DFT results

Task: estimate the rev-vdW-DF2 result for an ordered monolayer of the amine C12H27N (R-NH2 → RNH2*, R = dodecyl) on adsorbate-free Ir(111) surface (3.93 molecules per square nanometre, with 1 in the computational cell) (remark: not checked against measurements).
Answer: substrate work function before coating 5.78 eV

Task: estimate the optB88-vdW on rev-vdW-DF2 geometries result for an ordered monolayer of the amine C10H6F17N (R-NH2 → RNH2*, R = 1H,1H,2H,2H-perfluorodecyl) on pristine NiAl(110) (3.46 molecules per square nanometre, with 2 in the computational cell) (remark: not checked against measurements; noisy by about 0.05 eV).
Answer: substrate work function before coating 4.90 eV